First-principles data

Within HSE, InBP2 in R3m (uniaxial [1-100] strain of +2.4%) is found to have a calculated bandgap of 0.56 eV.
Within AFQMC, CdGaAsS in R3m is found to have a cohesive energy (E_coh) of 3.130 eV per atom.
Hf2TiS3Se3 in P3m1 was studied in optPBE-vdW (remark: doubtful: the gap is so narrow that the bands may be inverted), where its mh* (harmonic average over directions) equals 0.165 m₀.
Within rVV10, ZnSe2C2O6F6 in R-3 is found to have an average volume per atom of 14.3 A^3/atom.
Within r²SCAN, TiNiGe in Pnma (remark: without LO-TO splitting) is found to have a highest Γ-point phonon frequency of 313 cm^-1.
CsTiO6Cl in P312 was studied in r2SCAN+D3(BJ)-ATM (remark: without LO-TO splitting), where its highest Γ-point phonon frequency equals 770 cm^-1.
Sr2Zn3Al in P-6m2 was studied in GGA-PBEsol, where its bulk modulus equals 41 GPa.
Within HSE, Hf2ZrS6 in Cm is found to have a calculated bandgap of 1.70 eV.